First-principles data

Q: What does DFT-PBE give for a neutral Zr-on-Hf antisite (site 4 of 4) in ZrHf2N4 (space group Pm) (28-atom cell, from the pure elements)?
A: The energy of formation is 0.1 eV.

Q: What does r2SCAN+rVV10 give for the V$_{\mathrm{Mg}}^{0}$ defect (site 1 of 3) in ordered Mg$_{0.5}$Zn$_{0.5}$O (space group #156) (relative to the pure elements, supercell of 48 atoms) (remark: doubtful: it includes the strain energy of another functional's geometry)?
A: The energy of formation is 8.4 eV.

Task: estimate the PET-MAD-S 1.6 (machine-learned potential) result for the In$_{\mathrm{Ti}}^{0}$ defect (next to 2 Ag, 4 In and 8 Ti) in Ti$_{2}$AgIn (space group #99) (relative to the pure elements, supercell of 32 atoms).
Answer: energy of formation 0.4 eV

Task: estimate the DFT-r2SCAN result for the P$_{\mathrm{W}}^{0}$ defect in WP (space group #187) (supercell of 36 atoms, under phosphorus-rich conditions).
Answer: energy of formation 2.8 eV

Q: What does MACE-MPA-0+D3(BJ) (machine-learned potential) give for the W$_{\mathrm{Mo}}^{0}$ defect (next to 6 S) in WMoS$_{2}$Te$_{2}$ (space group #156) (relative to the pure elements, supercell of 36 atoms)?
A: The energy of formation is 0.2 eV.

Task: estimate the DFT-PBE result for a neutral Zr vacancy in ZrTaSi2 (space group R-3m) (28-atom cell, from the pure elements).
Answer: energy of formation 3.3 eV

Task: estimate the PET-OMat-S (machine-learned potential) result for the V$_{\mathrm{S}}^{0}$ defect in ordered GeS$_{0.5}$Se$_{0.5}$ (space group #160) (relative to the pure elements, supercell of 28 atoms).
Answer: energy of formation 2.1 eV

Task: estimate the PET-OMat-S (machine-learned potential) result for a neutral W-on-S antisite (site 5 of 6) in TaWMoS6 (space group Cm) (27-atom cell, from the pure elements) (remark: doubtful: it includes the strain energy of another functional's geometry).
Answer: energy of formation 5.0 eV

Task: estimate the DFT-r2SCAN result for the B$_{\mathrm{i}}^{0}$ defect in YB$_{6}$ (space group #221) (supercell of 28 atoms, under yttrium-rich conditions) (remark: doubtful).
Answer: energy of formation 4.3 eV

Task: estimate the SevenNet-l3i5 (machine-learned potential) result for the V$_{\mathrm{Sn}}^{0}$ defect (site 2 of 2) in CdZnSn$_{2}$O$_{6}$ (space group #146) (relative to the pure elements, supercell of 40 atoms).
Answer: energy of formation 9.2 eV

Q: What does DFT-PBEsol give for a neutral Ga vacancy (site 1 of 2) in MnGa2S4 (space group I-4) (35-atom cell, from the pure elements)?
A: The energy of formation is 3.7 eV.

Q: What does PET-OMat-S (machine-learned potential) give for the V$_{\mathrm{Zn}}^{0}$ defect in ordered Mg$_{0.5}$Zn$_{0.5}$F$_{2}$ (space group #65) (biaxial ε$_{∥}$ = -2% on (001) ≡ {001}_tet, 24 atoms/cell, μ$_{i}$ from the pure elements)?
A: The energy of formation is 8.5 eV.

Task: estimate the rSCAN result for the Li$_{\mathrm{i}}^{0}$ defect in rock-salt RbBr (supercell of 32 atoms, under bromine-rich conditions) (remark: doubtful: it includes the strain energy of another functional's geometry).
Answer: energy of formation 1.4 eV

Q: What does SevenNet-0+D3(BJ) (machine-learned potential) give for a neutral Cd vacancy in CdPtF6 (space group R-3) (32-atom cell, from the pure elements)?
A: The energy of formation is 5.8 eV.

Task: estimate the r2SCAN+rVV10 result for the V$_{\mathrm{Sn}}^{0}$ defect in ordered Sn$_{0.2}$Si$_{0.3}$Ge$_{0.5}$ (space group #8) (relative to the pure elements, supercell of 30 atoms) (remark: doubtful).
Answer: energy of formation 2.7 eV

Task: estimate the MACE-MPA-0 (machine-learned potential) result for a neutral Mg vacancy (site 3 of 4) in Mg4CdSe5 (space group Cm) (30-atom cell, from the pure elements).
Answer: energy of formation 4.2 eV